CeOsPN in P4/nmm / phonons alone in PBEsol, at 300 K / mean free path of electrons at 300 K: 9.1 nm